Formula	Space group	Method	Rigidity modulus [GPa]	Modulus of elasticity in tension [GPa]
Ni3Al2Te	R-3m	DFT (r2SCAN)	55	145
quadruple perovskite NdCu3Ru4O12	-	DFT (r2SCAN)	91	243
MnSn4O4(PO4)5	P1	r2SCAN+rVV10	33	83
Pb3GeO5	Pmc21	DFT (r2SCAN)	32	75